When CaNiGa₅ (P4/mmm) is calculated with DFT-r2SCAN, the 450 nm reflectance is 65 %, the 550 nm reflectance is 68 %, the 633 nm reflectance is 66 % and the 650 nm reflectance is 67 %.

When SrGdCuTeSe₂ (Cmcm) is calculated with r²SCAN+rVV10, the abs(C_Q) for Gd is 108 MHz, the maximum gadolinium nuclear quadrupole resonance (NQR) frequency is 60.1 MHz, the principal component of the electric field gradient at the copper site is 1.50 ×10²¹ V/m², the EFG asymmetry parameter η at the Cu site is 0.47, the abs(C_Q) for Cu is 7.98 MHz and the maximum copper nuclear quadrupole resonance (NQR) frequency is 4.13 MHz.